{"formula": "CrGa2Sb2", "sg": "Ibam", "case": "(010) surface, 5.8 Å film", "xc": "HSE06 hybrid DFT", "electronic DOS in a window of about ±0.2 eV centered on the Fermi energy [states/eV per atom]": 0.164, "largest local magnetic moment (spin contribution) [μ_B]": 3.306}
{"formula": "rhombohedral GaCuPdCa", "sg": "R3m", "xc": "HSE06 hybrid DFT", "computed band-gap energy [eV]": 0.00}
{"formula": "monoclinic InPdPt", "sg": "C2/m", "case": "Pt_Pd×, 36-atom supercell, elemental reference states", "xc": "HSE06 hybrid DFT", "remark": "doubtful: it includes the strain energy of another functional's geometry", "defect formation enthalpy ΔHf [eV]": 0.21}
{"formula": "monoclinic TaZr2S6", "sg": "C2/m", "case": "ultrathin sheet, 1L", "xc": "SevenNet-0 (machine-learned potential)", "remark": "doubtful: it includes the strain energy of another functional's geometry", "heat of formation [eV atom⁻¹]": -1.33}
{"formula": "Cs2SnBrI3", "sg": "Immm", "case": "(100) surface, 5.8 Å film", "xc": "rMS-RPBEl", "remark": "doubtful: it includes the strain energy of another functional's geometry", "surface energy σ [J/m^2]": 0.03}
{"formula": "orthorhombic Cu2In3Al", "sg": "Fmm2", "xc": "r2SCAN+D3(BJ)", "remark": "doubtful: it includes the strain energy of another functional's geometry", "heat of formation [eV atom⁻¹]": 0.00}
{"formula": "tetragonal W4NbTa3", "sg": "I4mm", "xc": "PET-OMat-S (machine-learned potential)", "heat of formation [eV atom⁻¹]": -0.06}
{"formula": "Ta2NbVN4", "sg": "P-6m2", "case": "Mn substituting for V, 1 in 4", "xc": "BEEF-vdW", "remark": "doubtful", "total spin moment ms of the cell [μ_B]": 1.975}
{"formula": "tetragonal Cu2Pt2Y", "sg": "I4/mmm", "case": "(100) slab, 3.7 Å thin film", "xc": "mTASK", "remark": "doubtful", "electronic DOS in a window of about ±0.2 eV centered on the Fermi energy [states/eV per atom]": 0.471}
{"formula": "rhombohedral Sn5STe4", "sg": "R-3m", "case": "(11-20) slab, 8.8 Å thin film", "xc": "DFT-LDA", "remark": "doubtful: it includes the strain energy of another functional's geometry", "surface energy σ [J/m^2]": 0.36}
{"formula": "orthorhombic Al3TaTi2", "sg": "Cmmm", "case": "(010) slab, 11.9 Å thin film", "xc": "optB88-vdW", "remark": "doubtful: it includes the strain energy of another functional's geometry", "surface energy σ [J/m^2]": 1.67}
{"formula": "orthorhombic HgCd2O3", "sg": "Imm2", "case": "(010) slab, 21.7 Å thin film", "xc": "r2SCAN meta-GGA", "CBM depth below vacuum [eV]": 5.67}
{"formula": "monoclinic Al2Pt2Co3Ti3", "sg": "C2/m", "xc": "GAM", "magnetization M [Bohr magnetons per atom]": 0.35}
{"formula": "La3Co3Sb", "sg": "P63/m", "xc": "DFT (PBEsol)", "remark": "without LO-TO splitting", "highest-frequency Γ mode without LO–TO splitting [1/cm]": 266}
{"formula": "Pd8Zn2As", "sg": "Immm", "xc": "optB88-vdW", "electronic DOS in a window of about ±0.4 eV centered on the Fermi energy [states/eV per atom]": 0.475}
{"formula": "tetragonal ZnCoTi2", "sg": "P4/mmm", "case": "(110) slab, 10.6 Å thin film", "xc": "PBEsol+DMFT", "long-time d-shell moment in the paramagnet (maximum over sites) [μ_B]": 0.619, "highest instantaneous on-site magnetic moment of the d electrons [μ_B]": 1.724, "quasiparticle mass enhancement": 1.541}